| Compound | Space group | System | lab value | Method | Result |
|---|---|---|---|---|---|
| monoclinic ZnScGaO4 | P2/m | - | - | HSE06 | heat of formation -2.47 eV/atom |
| (100) tetragonal Cs2Li4SrGe24P24 surface | P4/m | - | - | r²SCAN+rVV10 | γ_surf 0.33 J/m2 |
| LiSc5Hf2(AsO4)8 | I-42m | neutral O vacancy | - | r2SCAN | total magnetic moment change ΔM upon vacancy formation 0.00 μ_B |
| orthorhombic Ti5V2B6C3 | Cmmm | - | - | r2SCAN | heat of formation -0.98 eV/atom |
| monoclinic CsRb(SH)(SeH) | P2/c | - | - | r²SCAN+rVV10 | shear modulus 11 GPa; Young's modulus 27 GPa |
| spinel sodium tungstate | - | - | - | G0W0 from r²SCAN, before the exciton | one-shot GW bandgap before subtracting the exciton binding energy 7.86 eV |
| BeTe | P42/mnm | - | - | HSE06 | magnetization M 0.00 μB per atom |
| monoclinic MgW5O16 | Pc | - | - | r²SCAN+U | volume per atom 13.1 Å³ per atom |
| orthorhombic V2Mn7Rh2Ir8 | Immm | - | - | r2SCAN | magnetization M 0.00 μB per atom |
| CaHf7S12 | Cmcm | - | - | r2SCAN | K0 67 GPa |
| TiPd2Zn | Fm-3m | (111) surface | - | r2SCAN | γ_surf 1.79 J/m2 |
| ZrNbS3 | P21/m | - | - | r2SCAN | heat of formation -1.55 eV/atom |
| (10-11) hexagonal KWO3 surface | P63/mmc | - | - | r2SCAN | γ_surf 0.69 J/m2 |
| tetragonal tritin tetroxide | P42/mbc | - | - | r2SCAN | heat of formation -1.56 eV/atom |
| trigonal CdTa27WSi8N40 | P3m1 | - | - | r2SCAN | volume per atom 10.9 Å³ per atom |
| monoclinic LuAP | P21/m | - | - | r2SCAN | computed lowest direct bandgap 4.95 eV |
| SnGeTe2 | P21/c | - | - | r²SCAN+rVV10 | crystallographic density Dx 6.12 g cm⁻³; formation energy ΔEcp relative to the most competing phases 39 meV/atom; cohesive energy of the solid 3.27 eV/atom |
| Bi2MgTe4 | C2/m | neutral Mg vacancy, Mg-rich | - | r²SCAN+rVV10 | defect formation energy 3.14 eV |
| monoclinic RhIr3Ge4 | Pm | - | - | r2SCAN | volume per atom 15.5 Å³ per atom |
| C49 hafnium disilicide | Cmcm | - | - | OFR2 | magnetization M 0.00 μB per atom |
| triclinic V4Re2Si4O25 | P-1 | - | - | r²SCAN+rVV10 | crystallographic density Dx 3.48 g cm⁻³; formation energy ΔEcp relative to the most competing phases 56 meV/atom; cohesive energy of the solid 6.02 eV/atom |
| hexagonal tantalum monosulfide | P-6m2 | - | TaS (phase not stated): density = 9.2 g/cm³ | r2SCAN | crystallographic density Dx 11.53 g cm⁻³; formation energy ΔEcp relative to the most competing phases 247 meV/atom; cohesive energy of the solid 6.26 eV/atom; electronic DOS g(EF) 0.58 per eV per atom |
| orthorhombic NiRh3O8 | Fmmm | - | - | r²SCAN+U | heat of formation -0.96 eV/atom |
| (10-11) hexagonal Zr3WC4 surface | P63/mmc | - | - | r2SCAN | γ_surf 2.73 J/m2 |